[r²SCAN] CsCuSe (Cmcm): reaction energy for release of solid selenium = 1.27 eV per Se atom, weight loss as selenium in the first decomposition step = 9.6 %
[r2SCAN+rVV10] InAlSe3 (R3m) (remark: the crystal is unstable): reaction energy for release of solid selenium = 0.58 eV per Se atom
[r2SCAN+rVV10] CsBiSe2 (C2/c) (remark: the crystal is unstable): reaction energy for release of solid selenium = 0.69 eV per Se atom
[r2SCAN+rVV10] CaAl2SbSe4 (P-3m1) (remark: the crystal is unstable): reaction energy for release of solid selenium = 0.87 eV per Se atom
[r2SCAN+rVV10] CsYSe2 (P63/mmc): reaction energy for release of solid selenium = 4.10 eV per Se atom, weight loss as selenium in the first decomposition step = 41.6 %
[r2SCAN+rVV10] KSbSe2 (C2/c): reaction energy for release of solid selenium = 0.60 eV per Se atom, weight loss as selenium in the first decomposition step = 24.8 %
[r²SCAN] BaCa3Se4 (Pm-3m) (remark: the crystal is unstable): reaction energy for release of solid selenium = 4.38 eV per Se atom
[r2SCAN+rVV10] AgBiP2Se6 (R-3): reaction energy for release of solid selenium = 0.25 eV per Se atom, weight loss as selenium in the first decomposition step = 39.6 %